Computed values

Crystal & Method & Remark & Result \\
\hline
SnSe, doped with 10^18.35 cm⁻³ Na, grown at 300 °C with anion share 0.3 & VASP (PBEsol) & - & log10 of the holes per cm³ 18.35; acceptor level 0.00147 eV; log10 of the compensating charge per cm³ 12.3; supersaturation -0.293 eV \\
GaP with 10^18.3 magnesium dopant atoms per cubic centimetre, synthesized at 900 °C with the anion share set to 0.6 & HSE (33% exact exchange) defect energies in mass action & - & log10 of the holes per cm³ 18.19 \\
ZnSe grown in a hydrogen ambient (10^0 bar, 1000 °C, anion share 0) with N at a doping level of 10^17.25 cm⁻³ & our DFT code (r2SCAN) & - & log10 of the holes per cm³ 17.12; log10 of the solubility per cm³ 19.39; supersaturation -0.829 eV \\
ZnSe–ZnS alloy (25% ZnS) doped with Li to 10^15.3 cm⁻³, grown at 1000 °C, anion share 0.83 and a hydrogen partial pressure of 10^−1 bar, with a post-growth anneal at 500 °C & HSE (33% exact exchange) defect energies in mass action & hydrogen from H2 or its compound with the anion, whichever gives it the lower chemical potential & log10 of the holes per cm³ 15.83; log10 of the compensating charge per cm³ 12.35 \\
CuGaSe$_2$ doped to 10^19 cm⁻³ with beryllium and prepared at a growth temperature of 490 °C, a copper share of 1 and an anion share of 1 & VASP (PBEsol with hybrid band edges) & - & log10 of the holes per cm³ 17.23; acceptor level 0.0578 eV; supersaturation -0.177 eV \\
SnS with 10^19.63 sodium dopant atoms per cubic centimetre, synthesized at 450 °C with the anion share set to 1 & our DFT code (r2SCAN) & - & log10 of the holes per cm³ 19.99; log10 of the compensating charge per cm³ 13.1; log10 of the solubility per cm³ 20.40; supersaturation -0.221 eV \\
GaAs–GaP alloy (50% GaP) doped with Be to 10^17.25 cm⁻³, grown at 600 °C, anion share 0.4 and a hydrogen partial pressure of 10^−1 bar, with a post-growth anneal at 475 °C & VASP (PBEsol with hybrid band edges) & - & log10 of the holes per cm³ 17.22; log10 of the solubility per cm³ 19.03; supersaturation -0.594 eV \\
Ge:Ga ([Ga] = 10^20.5 cm⁻³) grown at 800 °C & VASP (PBEsol with hybrid band edges) & - & log10 of the holes per cm³ 20.50 \\
SnSe–40% SnS solid solution with 10^20.3 cm⁻³ Na doping, grown at 600 °C (anion share 0.9) & VASP (PBEsol with hybrid band edges) & - & log10 of the holes per cm³ 20.30; acceptor level 0.00154 eV; log10 of the solubility per cm³ 20.29; supersaturation 0.00489 eV \\
CuI, doped with 10^18.5 cm⁻³ Li, grown at 200 °C with anion share 0.8 & VASP (PBEsol with hybrid band edges) & - & log10 of the holes per cm³ 18.71; log10 of the compensating charge per cm³ 16.36; log10 of the solubility per cm³ 21.17; supersaturation -0.250 eV \\
AlSb with 10^18.5 silicon dopant atoms per cubic centimetre, synthesized at 525 °C with the anion share set to 0.2 & VASP (PBEsol) & - & log10 of the holes per cm³ 18.50; log10 of the solubility per cm³ 18.90; supersaturation -0.123 eV \\
AlAs with 40% GaAs, doped with 10^18 cm⁻³ Mg, grown at 520 °C with anion share 0.8 and 10^−3 bar of hydrogen, annealed at 350 °C & HSE (33% exact exchange) defect energies in mass action & - & log10 of the holes per cm³ 17.83; supersaturation 0.218 eV \\